Simulation summary

DFT-HSE06 run on α-Al2O3, Cu at an interstitial site, charge +3, spin 1, about S6 symmetry, nucleus: Cu with 6 O at 1.92 Å, part of the defect and with the most spin (remark: not checked against measurements) finished: e²Qq/h for ⁶³Cu = -0.14 MHz
PBEsol on HSE06 geometries run on diamond (C), Cu substitutional, charge -1, spin 1, about C2v symmetry, nucleus: Cu with 8 C at 1.76 to 2.49 Å, part of the defect and with the most spin (remark: not checked against measurements) finished: e²Qq/h for ⁶³Cu = 103 MHz
r2SCAN on HSE06 geometries run on 4H-SiC, Cu on the Si site, 4H polytype, charge 0, spin 3/2, on the hexagonal site of Si, about C3v symmetry, nucleus: Cu with 4 C at 2.01 to 2.02 Å, part of the defect and with the most spin (remark: not checked against measurements) finished: e²Qq/h for ⁶³Cu = -2.21 MHz
DD-PBE0 on HSE06 geometries run on α-quartz SiO2 (P3221, No. 154), Cu on the Si site, charge 0, spin 3/2, about C2 symmetry, nucleus: Cu with 4 O at 1.78 to 1.79 Å, part of the defect and with the most spin (remark: not checked against measurements) finished: e²Qq/h for ⁶³Cu = 19.1 MHz
PBEsol on HSE06 geometries run on β-Ga2O3, Cu on the Ga site, charge -1, spin 1/2, on the Ga site with 6 O at a mean 2.00 Å, about C1 symmetry, nucleus: Cu with 6 O at 1.95 to 2.25 Å, part of the defect and with the most spin (remark: not checked against measurements) finished: e²Qq/h for ⁶³Cu = -106 MHz
DD-PBE0 on HSE06 geometries run on Si2N2O (Cmc21), Cu on Si's site, charge +1, spin 2, about C1 symmetry, nucleus: Cu with 1 O at 1.78 Å and 3 N at 1.85 to 1.97 Å, part of the defect and with the most spin (remark: not checked against measurements) finished: e²Qq/h for ⁶³Cu = 87.3 MHz
PBEsol on HSE06 geometries run on HfZrO4 (Pc), Cu on Hf's site, polar orthorhombic phase, Hf and Zr in alternate (001) planes, charge 0, spin 3/2, about C1 symmetry, nucleus: Cu with 6 O at 1.96 to 2.17 Å, part of the defect and with the most spin (remark: not checked against measurements; a lower, rearranged state exists) finished: e²Qq/h for ⁶³Cu = -3.20 MHz
DD-PBE0 on HSE06 geometries run on rutile TiO2 (P42/mnm), Cu on Ti's site, charge +2, spin 5/2, about C1 symmetry, nucleus: Cu with 6 O at 1.95 to 1.97 Å, part of the defect and with the most spin (remark: not checked against measurements; a lower, rearranged state exists) finished: e²Qq/h for ⁶³Cu = 7.65 MHz
DD-PBE0 on HSE06 geometries run on antiferrodistortive TiSrO3, Cu on the Ti site, charge -1, spin 1, about C1 symmetry, nucleus: Cu with 6 O at 1.97 to 2.00 Å, part of the defect and with the most spin (remark: not checked against measurements; some of the distortion may be the host's own) finished: e²Qq/h for ⁶³Cu = 1.43 MHz
DFT-HSE06 run on cubic In2O3, Cu on the In site, charge -1, spin 1/2, on the In site with 6 O at a mean 2.19 Å, about C2 symmetry, nucleus: Cu with 4 O at 1.99 to 2.17 Å, part of the defect and with the most spin (remark: not checked against measurements) finished: e²Qq/h for ⁶³Cu = 111 MHz, EFG asymmetry (Vxx − Vyy)/Vzz = 0.10
PBEsol on HSE06 geometries run on Si, Cu substitutional, charge -2, spin 1/2, about Cs symmetry, nucleus: Cu with 4 Si at 2.27 to 2.31 Å, part of the defect, 2.31 Å from the atom with the most spin (remark: not checked against measurements) finished: e²Qq/h for ⁶³Cu = -39.5 MHz